First-principles data

HISS gives VO<sub>2</sub>At (Cmcm, #63) (on the lattice of TaO2At) a calculated band gap of 0.00 eV. rev-vdW-DF2 gives 2H-WTe<sub>2</sub> (+2% uniaxial strain along [0001]) (remark: without LO-TO splitting) a top optical phonon of 239 cm⁻¹. r2SCAN meta-GGA gives RbCsTl<sub>2</sub>BrCl<sub>3</sub> (Pm, #6) (remark: doubtful) a hole mass (harmonic mean over directions) of 1.356 m_e. GGA-PBEsol gives PoGa2Te4 (I4/m) an energy of formation of -0.23 eV per atom. GGA-PBEsol gives tantalum tungsten germanide (TaWGe<sub>2</sub>) (Pm, #6) a volume of 16.3 Å³ per atom. PBEsol+D3 gives sodium barium strontium arsenide (Na<sub>2</sub>BaSrAs<sub>2</sub>) (P-4m2, #115) an energy of formation of -0.84 eV per atom. PET-MAD-S 1.6+D3(BJ) (machine-learned potential) predicts that InAlSSe (Pm, #6) has a shear modulus (Hill average) of 17.27 GPa, a Young's modulus (Hill average) of 44.19 GPa, a highest zone-centre vibration of the computed cell of 433.7 cm⁻¹ and a Poisson's ratio (Hill average) of 0.280. MS1 predicts that barium tin fluoride (Ba<sub>2</sub>SnF<sub>8</sub>) (C2/m, #12) has an energy of formation of -3.31 eV per atom. PET-MAD-S 1.6 (machine-learned potential) predicts that Ca4SrO5 (I4/m) has a shear modulus (Hill average) of 72.12 GPa, a Young's modulus (Hill average) of 174.1 GPa, an elastic constant C11 of 199.9 GPa, an elastic constant C12 of 51.43 GPa, an elastic constant C13 of 47.17 GPa and an elastic constant C33 of 199.7 GPa. HISS predicts that MgNb2Rh3 (P4/mmm) has a volume of 15.1 Å³ per atom. r2SCAN meta-GGA gives TiSi<sub>2</sub>C<sub>3</sub> (Pmm2, #25) a density of 3.445 g/cm³, a mean distance to the nearest neighbour of 1.914 Å, a lattice constant a of 3.146 Å, a lattice constant b of 9.503 Å, a lattice constant c of 4.517 Å and a mean distance from the Ti site to its 4 nearest neighbours of 2.019 Å. r2SCAN meta-GGA gives Ca<sub>2</sub>O<sub>2</sub>Cl<sub>3</sub> (C2/m, #12) (-2% uniaxial strain along [100]) a density of states within about 0.2 eV of the Fermi level of 0.644 states/eV per atom. BLYP predicts that BaPd<sub>2</sub>Al<sub>3</sub> intermetallic (P6/mmm, #191) (on the lattice of BaCu2Al3) has a density of states within about 0.2 eV of the Fermi level of 0.685 states/eV per atom. r2SCAN meta-GGA gives Ca<sub>2</sub>Au intermetallic (Cmce, #64) (+0.5% uniaxial strain along [100]) (remark: without LO-TO splitting) a top optical phonon of 176 cm⁻¹. vdW-DF predicts that SrPbFeBiO<sub>6</sub> (F-43m, #216) (remark: not the ground state; doubtful: the result may owe much to the strain of another method's geometry) has a calculated band gap of 0.00 eV. PET-OMat-S (machine-learned potential) gives sodium lithium phosphide (NaLi<sub>2</sub>P) (Fm-3m, #225) a shear modulus (Hill average) of 26.66 GPa, a Young's modulus (Hill average) of 65.26 GPa, a Poisson's ratio (Hill average) of 0.224, a longitudinal speed of sound in a polycrystal of 6.362 km/s, a transverse speed of sound in a polycrystal of 3.795 km/s and an elastic Debye temperature of 504.7 K. WC gives NaCaLaBr6 (P3) an energy of formation of -2.06 eV per atom. PBEsol+SOC gives TbOF (P4/nmm, #129) a calculated band gap of 0.00 eV. SevenNet-l3i5 (machine-learned potential) gives TaW<sub>5</sub> intermetallic (Cmmm, #65) (-1.2% uniaxial strain along [001]) (remark: without LO-TO splitting) a top optical phonon of 195 cm⁻¹. r2SCAN meta-GGA gives K<sub>3</sub>Na<sub>6</sub>As<sub>2</sub>P (Immm, #71) (+3% biaxial strain in the (010) plane) (remark: without LO-TO splitting) a top optical phonon of 203 cm⁻¹. LAK gives MgLaAg<sub>2</sub> intermetallic (Fm-3m, #225) a volume of 25.4 Å³ per atom. GGA-PBEsol predicts that TaW intermetallic (Pmm2, #25) has an electron-phonon coupling constant λ of 0.892 and an electrons' mean free path at 300 K of 2.089 nm. HSE06 hybrid DFT predicts that Rb2PbF2Cl2 (I4/mmm) has a volume of 28.6 Å³ per atom. rigid-ion Morse (force field) gives magnesium zinc oxide (Mg<sub>2</sub>ZnO<sub>3</sub>) (I4/mmm, #139) (+2.4% uniaxial strain along [110]) a volume of 9.5 Å³ per atom.